Calculated properties

copper (Fm$\bar{3}$m), niobium atoms randomly occupying copper lattice sites, 12.0 defects per 100 lattice sites
functional: PBEsol
typical nearest-neighbour Nb–Nb separation: 2.66 Å
typical nearest-neighbor distance from Nb to Cu: 2.59 Å
typical nearest-neighbour Cu–Cu separation: 2.48 Å

ordered Hf$_{0.5}$Zr$_{0.5}$O$_{2}$ (Pc), Co-for-Hf substitution, polar orthorhombic phase, Hf and Zr in alternate (001) planes, charge -3, spin 1, about C1 symmetry, nucleus: O with 1 Hf at 2.08 Å, 2 Zr at 2.11 to 2.17 Å and 1 Co at 2.35 Å, 2.35 Å from the atom with the most spin
functional: DD-PBE0 on HSE06 geometries
¹⁷O Fermi contact term: -11.6 MHz
anisotropic ¹⁷O hyperfine coupling constant b (A∥ = a + 2b): -2.19 MHz
¹⁷O C$_{Q}$: 1.28 MHz
Voronoi spin population of the atom: 0.016 electrons

Mo$_{3}$Si(110) surface reaction MoOCl$_{3}$* → MoOCl$_{2}$* + Cl* (Si-terminated slab, 17.7 at./nm² of preadsorbed Si), simulation cell of 1.35 nm² in the surface plane
functional: harmonic transition-state theory on rev-vdW-DF2
remark: this method missed its lab check on clean surfaces' barriers; the surface itself rearranges; an adsorbed state may be short-lived; the layer rearranges into a higher form than its reference, and a lower one may exist; the search may have missed a lower arrangement of the layer; only an estimate, as no saddle converged
log10 k$_{f}$(200 °C) in s⁻¹: 11.7
log10 k$_{f}$(300 °C) in s⁻¹: 11.8
log10 k$_{f}$(400 °C) in s⁻¹: 11.9

H_i near the o-HfO$_{2}$(100)/a-SiO$_{2}$ interface, o-HfO$_{2}$, d = 3.5 Å from interface 1, coordinated by 1 O for q = +1 and by 3 Hf for q = -1
functional: HISS
remark: one site in one model; the H stays a proton, with its electrons on the stack's own atoms; the same calculation in HSE06 missed its lab check
spacing of the (q/q−1) and (q+1/q) charge transition levels, U_eff = ε(q/q−1) − ε(q+1/q), at q = 0: -3.27 eV

intermediate in the aqueous cleavage of the Si-O bond of Si(CH3)2(OH)-OSi(OH)3 (a cluster model of a low-k organosilicate) by F⁻ with NH4⁺, 3 further explicit waters, etchant at 1 mol/L, its parts already together, associative path; at this point: adduct
functional: B3LYP-D4/C-PCM
Si–O(leaving group) distance: 1.856 Å
new-bond length d(Si–F): 1.792 Å
bond angle between the newly attached and departing groups: 172 deg

pseudomorphic Al0.25Ga0.75N on GaN(0001), Al atom (bonded to 3 N at 1.88 to 1.90 Å; 1.9 Å from the defect's centre; 3.6 Å into the Al0.25Ga0.75N from the interface at the N face (000-1) of GaN) at an N vacancy (charge 0; spin moment 1 μB; 4.1 Å into the Al0.25Ga0.75N from the interface at the N face (000-1) of GaN) in a stack
functional: HSE06
remark: one small model of the interface; the alloy is an ordered stand-in
ground-state intrinsic atomic orbital (IAO) charge on the aluminum atom: 0.92 e

hydroxylated (001)-oriented monoclinic HfO$_{2}$ surface with 7.6 × 10¹⁴ bridging OH/cm², band of the Mo-Cl stretch of Cl bonded to Mo (one mode per cell) at the reacting site after the step O-H* + MoO2Cl2 → O-MoO2Cl* + HCl, lateral cell size 1.1 nm²
functional: rev-vdW-DF2
remark: such values missed their lab check in r2SCAN+rVV10; the product may have lower forms; less sure, as it couples to atoms that were held
harmonic vibrational frequency: 313 cm^-1

F substituting for the O of an O dangling bond backed by a single Si, near the a-SiO$_{2}$/monolayer MoS$_{2}$ interface, depth in a-SiO$_{2}$ = 0.5 Å, relative to interface 1
functional: HSE06+D3(BJ)
remark: one site in one model
M$_{tot}$ (spin) for charge state 0: 0.00 μB
shortest bond length of the F atom, to Si, charge state 0: 1.570 Å
atomic charge of F in the intrinsic atomic orbital basis, charge state 0: -0.55 e

cubic diamond (carbon), O substitutional paired with a Be substitutional, charge +1, spin 1/2, about Cs symmetry, nucleus: C with 3 C at 1.50 to 1.53 Å and 1 Be at 1.63 Å, 2.71 Å from the atom with the most spin, mean of 2 alike
functional: r²SCAN on HSE06 geometries
remark: in a test radical the isotropic part was over 25% off the all-electron value
carbon-13 contact hyperfine coupling: 16.4 MHz
b(¹³C) (where A∥ = a + 2b): 8.06 MHz

amorphous In-Zn mixed oxide with a molar In-to-Zn ratio of 2:1, O atom (bonded to 3 In and 1 Zn; 3.42 Å from the defect) at an O vacancy (charge 0; the missing O was bonded to 4 In; nearest metals In at 1.4 Å, In at 2.0 Å, In at 2.4 Å, In at 2.8 Å and Zn at 3.7 Å)
functional: r2SCAN
remark: such values missed their lab check; a learned potential made the glass
¹⁷O quadrupole coupling C_Q (eQV_zz/h): -2.27 MHz
η$_{Q}$: 0.53

amorphous Ga-Zn mixed oxide with a molar Ga-to-Zn ratio of 1:1, O atom (bonded to 1 Ga and 2 Zn; 3.66 Å from the defect) at an O vacancy (charge +2; the missing O was bonded to 1 Ga and 3 Zn; nearest metals Ga at 2.1 Å, Zn at 2.2 Å, Zn at 2.3 Å, Zn at 2.4 Å and Zn at 3.7 Å)
functional: r2SCAN
remark: such values missed their lab check; a learned potential made the glass
¹⁷O quadrupole coupling C_Q (eQV_zz/h): 5.71 MHz
η$_{Q}$: 0.51

the reaction Al(CH3)3* → Al(CH3)2* + CH3* on Al-terminated RuAl(100) precovered with 13.0 F per nm², 1.07 nm² cell
functional: RPBE//rev-vdW-DF2
remark: the surface itself rearranges; the layer rearranges into a higher form than its reference, and a lower one may exist; an earlier saddle may be higher; the reactant is unbound in this method, so this means little
transition-state energy relative to the adsorbed reactant: 0.20 eV

tetragonal (P42/nmc) HfO2 with Lu on 6.25% of the cation sites and compensating vacancies on 1.56% of the O sites, clamped to the polar phase's (111) plane at +2% biaxial strain, in its own lowest orientation, one quasi-random Hf30Lu2O63 cell
functional: LDA
remark: not checked against measurements; the tetragonal cell is distorted, and is tetragonal only on average
theoretical E$_{g}$ (counting any defect levels): 4.22 eV

tantalum (Im$\bar{3}$m), zinc replacing tantalum at the 71-degree mixed (1/2)⟨111⟩ dislocation, dislocation with b = 1/2⟨111⟩ lying along ⟨111⟩ in the (110) slip plane, defect–image distance 8.5 Å along the line
functional: PBEsol
remark: the same calculation in r2SCAN missed its lab check
defect–dislocation interaction energy, with attraction counted as positive: 0.66 eV

ruthenium (P6$_{3}$/mmc), atomic I adsorbate on the (0001)-oriented surface, (01$\bar{1}$9) vicinal, no reconstruction, step B (close-packed, triangular microfacet), alternating A/B steps, average terrace width 10.5 Å, I* in a mid-terrace hcp hollow, CN = 3 (terrace Ru), 1 I/8.1 Å of step
functional: PBEsol
remark: converged only to about 0.04 eV
work-function shift Δφ with respect to the clean surface: -0.18 eV

beta-gallium(III) oxide (C2/m), vacant Ga site paired with a Mg-for-Ga substitution, first Ga site 4-coordinate by O, mean 1.84 Å, second Ga site 6-coordinate by O, mean 2.00 Å, spin-only moments 2 μB (charge -2) and 1 μB (charge -3), charge -2 in a higher-lying local minimum
functional: DD-r²SCAN
remark: the pair isn't bound at some charges; an unsure charge correction; its two charges lie on unlike sites
charge-state transition level (−2/−3) referenced to the VBM: 2.60 eV
charge-state transition level (−2/−3) under the CBM: 2.94 eV

Al(CH3)2Br adsorbed on Al-terminated D023-ZrAl3(110)
functional: r²SCAN+rVV10//rev-vdW-DF2
remark: the same calculation in rev-vdW-DF2 missed its lab check on binding energies; some starts fell apart, so it may be short-lived
G$_{ads}$ (harmonic), 10 Pa, 200 °C: -0.30 eV
G$_{ads}$ (harmonic), 10 Pa, 300 °C: -0.02 eV
G$_{ads}$ (harmonic), 10 Pa, 400 °C: 0.25 eV

θ_O = 0.5 ML on W(110), threefold hollow sites, (2×1), band of the C-H stretch of CH3 bonded to N (mixed with the symmetric C-H stretch of CH3 bonded to Si; the higher in wavenumber of 2 such; one mode per cell) at the reacting site after the step SiMe3(NMe2) → SiMe3* + NMe2*, lateral cell size 1.1 nm²
functional: r²SCAN+rVV10
remark: such values missed their lab check in r2SCAN+rVV10; the product may have lower forms
harmonic vibrational frequency: 2999 cm^-1
Morse estimate of the anharmonic vibrational wave number: 2845 cm^-1
harmonic frequency of the deuterated isotopologue (D replacing H): 2187 cm^-1

SiH$_{3}$Cl(ads) on NbSi$_{2}$(10$\bar{1}$2) (Si-term., 7.8 CH$_{3}$/nm² preadsorbed), simulation cell of 1.53 nm² in the surface plane
functional: RPBE//rev-vdW-DF2
remark: the same calculation in rev-vdW-DF2 missed its lab check on clean surfaces; the surface itself rearranges; the layer rearranges into a higher form than its reference, and a lower one may exist; an adsorbed state may be short-lived; may include a further rebuilding of the surface
ΔE$_{ads}$ relative to the clean surface (positive = weaker adsorption): 0.87 eV

titanium nitride (Fm$\bar{3}$m), ordered alloy with Sc substituting for 1 of 8 Ti atoms, neutral Ti7ScN8 cell of symmetry Fm-3m, in tension along [100], other stresses relaxed
functional: r2SCAN
lateral strain ε$_{lat}$ parallel to [010] at 1% axial extension: -0.2 %
lateral strain ε$_{lat}$ parallel to [010] at 2.5% axial extension: -0.4 %
lateral strain ε$_{lat}$ parallel to [010] at 5% axial extension: -0.8 %
lateral strain ε$_{lat}$ parallel to [010] at 7.5% axial extension: -1.2 %
lateral strain ε$_{lat}$ parallel to [010] at 10% axial extension: -1.5 %
lateral strain ε$_{lat}$ parallel to [010] at 12.5% axial extension: -1.8 %

p(2×2)-reconstructed Ge(100) slab (initially adsorbate-free, tilted dimers) with Cl added at a surface density of 12.5 nm⁻², recoil ejection of Cl from the surface, single recoil event of 4.793 eV, outermost Cl knocked outward at 0° to the surface normal, 1 Cl-Ge bond to the substrate, 1.28 nm² supercell at 0 K
functional: r²SCAN molecular dynamics
maximum attractive force on the departing Cl atom: 2.20 eV/Å
Cl rise at F$_{max}$: 0.78 Å
off-normal flight angle at the point of Cl escape: 33 deg
parallel kinetic energy E$_{∥}$ of Cl on clearing the surface: 0.28 eV
slab kinetic energy as the Cl atom clears the surface: 0.23 eV
maximum displacement magnitude among slab atoms when the Cl recoil has just cleared the surface: 0.62 Å

gas-phase oxidative addition Ir(acac)(cod) + N2H4 → Ir(acac)(NH2)2(cod), acac: acetylacetonate, cod: 1,5-cyclooctadiene
functional: PBE0-D3(BJ)//ωB97X-D3(BJ)
remark: the same calculation in ωB97M-V missed its lab check on transition metals' reaction enthalpies
heat of reaction ΔH at 298 K: -21.7 kJ mol⁻¹

monoclinic ZrO2 (P21/c), Mg on Zr's site next to Ta on Zr's site, charge 0, spin 1/2, about C1 symmetry, nucleus: Ta with 7 O at 1.87 to 2.29 Å, part of the defect, 4.26 Å from the atom with the most spin
functional: HSE06
remark: transition-metal guests' couplings missed their lab check; this charge is never the stable one; the isotropic part lacks core polarization; in a test radical the isotropic part was over 25% off the all-electron value
¹⁸¹Ta anisotropic hyperfine parameter b (A∥ = a + 2b): -0.11 MHz

gas-phase silylation MnCp2 + SiH4 → Mn(SiH3)Cp + CpH
functional: transition-state theory with Eckart tunneling on r²SCAN-D4//ωB97X-D3(BJ)
remark: not checked against measurements; a ground state's spin is unsure
base-10 logarithm of the limiting high-pressure rate constant k$_{∞}$ in cm³ molecule⁻¹ s⁻¹ at 100 °C: -27.5
base-10 logarithm of the limiting high-pressure rate constant k$_{∞}$ in cm³ molecule⁻¹ s⁻¹ at 200 °C: -24.3
base-10 logarithm of the limiting high-pressure rate constant k$_{∞}$ in cm³ molecule⁻¹ s⁻¹ at 300 °C: -22.1
base-10 logarithm of the limiting high-pressure rate constant k$_{∞}$ in cm³ molecule⁻¹ s⁻¹ at 400 °C: -20.6